DFT results

* Cs2GdInO4 (space group P2_1): r2SCAN meta-GGA (remark: the magnetic order is undecided) maximum magnetic moment on an individual atom 6.80 μ_B, saturation magnetic polarisation Js 0.45 T, FM stabilisation energy against the most favourable competing order 0.0 meV per magnetic atom
* Fe3VS4 (space group Cc): r2SCAN+rVV10 ΔHf -0.70 eV/atom